Simulation summary

Cr3Pd2, (110) film, about 8 Å thick, with V for the outermost Cr; DFT-r2SCAN; electronic density of states near the Fermi level (within about 0.2 eV) 0.900 states/eV per atom